When CaAg2TiS4 [I-42m] is calculated with r²SCAN, the V_zz(Ti) is 0.63 ×10²¹ V/m², the asymmetry parameter of the electric field gradient at Ti is 0.00, the absolute value of eQV_zz/h at the titanium nucleus is 3.79 MHz, the highest nuclear quadrupole resonance frequency of titanium is 0.812 MHz, the V_zz(S) is -3.29 ×10²¹ V/m² and the asymmetry parameter of the electric field gradient at S is 0.92.

When SrCuScS3 [Cmcm] is calculated with r²SCAN, the V_zz(Sr) is 1.55 ×10²¹ V/m², the asymmetry parameter of the electric field gradient at Sr is 0.08, the absolute value of eQV_zz/h at the strontium nucleus is 11.4 MHz, the highest nuclear quadrupole resonance frequency of strontium is 1.90 MHz, the V_zz(Cu) is 0.88 ×10²¹ V/m² and the asymmetry parameter of the electric field gradient at Cu is 0.82.

When Na4Yb2GeP4 [Cc] is calculated with r²SCAN, the V_zz(Ge) is -3.40 ×10²¹ V/m², the asymmetry parameter of the electric field gradient at Ge is 0.83, the absolute value of eQV_zz/h at the germanium nucleus is 16.1 MHz and the highest nuclear quadrupole resonance frequency of germanium is 2.52 MHz.

We ran r²SCAN on CoNiRh4Ga2 [P4/mmm] and found that its V_zz(Rh) is -1.08 ×10²¹ V/m² and its asymmetry parameter of the electric field gradient at Rh is 0.89.

When RbGd2AgS4 [Cmcm] is calculated with r²SCAN+rVV10, the V_zz(Gd) is 4.13 ×10²¹ V/m², the asymmetry parameter of the electric field gradient at Gd is 0.01, the absolute value of eQV_zz/h at the gadolinium nucleus is 127 MHz and the highest nuclear quadrupole resonance frequency of gadolinium is 63.5 MHz.

When ScTa5Ru6 [Cmmm] is calculated with r²SCAN, the V_zz(Sc) is 0.21 ×10²¹ V/m², the asymmetry parameter of the electric field gradient at Sc is 0.27, the absolute value of eQV_zz/h at the scandium nucleus is 1.12 MHz and the highest nuclear quadrupole resonance frequency of scandium is 0.237 MHz.

We ran r²SCAN+U on KNpGeBr6 [P-31c] and found that its V_zz(K) is -0.149 ×10²¹ V/m², its asymmetry parameter of the electric field gradient at K is 0.00, its absolute value of eQV_zz/h at the potassium nucleus is 0.217 MHz, its highest nuclear quadrupole resonance frequency of potassium is 0.109 MHz, its V_zz(Ge) is -0.56 ×10²¹ V/m² and its asymmetry parameter of the electric field gradient at Ge is 0.00.

When Mg2BiS [R-3m] is calculated with r²SCAN, the V_zz(Mg) is -0.62 ×10²¹ V/m², the asymmetry parameter of the electric field gradient at Mg is 0.00, the absolute value of eQV_zz/h at the magnesium nucleus is 2.99 MHz, the highest nuclear quadrupole resonance frequency of magnesium is 0.897 MHz, the V_zz(Bi) is -49.4 ×10²¹ V/m² and the asymmetry parameter of the electric field gradient at Bi is 0.00.

When Gd3O4Br [Cmcm] is calculated with r²SCAN, the V_zz(Br) is -7.29 ×10²¹ V/m², the asymmetry parameter of the electric field gradient at Br is 0.60, the absolute value of eQV_zz/h at the bromine nucleus is 54.4 MHz and the highest nuclear quadrupole resonance frequency of bromine is 28.8 MHz.

When Ta2Fe5SiB2 [P4/mbm] is calculated with r²SCAN, the V_zz(B) is -0.09 ×10²¹ V/m², the asymmetry parameter of the electric field gradient at B is 0.25, the absolute value of eQV_zz/h at the boron nucleus is 0.091 MHz and the highest nuclear quadrupole resonance frequency of boron is 0.046 MHz.

When C21H15NO3 [P-1] is calculated with r²SCAN+rVV10, the V_zz(N) is -8.91 ×10²¹ V/m², the asymmetry parameter of the electric field gradient at N is 0.14, the absolute value of eQV_zz/h at the nitrogen nucleus is 4.40 MHz and the highest nuclear quadrupole resonance frequency of nitrogen is 3.46 MHz.

We ran r²SCAN+rVV10 on C6H6NO6PZn [P21/m] and found that its V_zz(N) is -7.75 ×10²¹ V/m², its asymmetry parameter of the electric field gradient at N is 0.25, its absolute value of eQV_zz/h at the nitrogen nucleus is 3.83 MHz, its highest nuclear quadrupole resonance frequency of nitrogen is 3.11 MHz, its V_zz(Zn) is 1.97 ×10²¹ V/m² and its asymmetry parameter of the electric field gradient at Zn is 0.97.